At the MACE-MPA-0 (machine-learned potential) level, RhCu5 [R32, rhombohedral] shows an arithmetic mean of the Voigt and Reuss shear moduli of 49.86 GPa, an E_Hill of 134.7 GPa, an elastic stiffness constant C11 of 229.4 GPa, an elastic stiffness constant C12 of 135.2 GPa, an elastic stiffness constant C13 of 92.80 GPa and an elastic stiffness constant C33 of 249.2 GPa.
At the DFT-PBEsol level, Sc8C4N [R-3m, rhombohedral] shows an arithmetic mean of the Voigt and Reuss shear moduli of 69.15 GPa, an E_Hill of 171.4 GPa, an elastic stiffness constant C11 of 231.1 GPa, an elastic stiffness constant C12 of 68.79 GPa, an elastic stiffness constant C13 of 50.56 GPa and an elastic stiffness constant C33 of 192.0 GPa.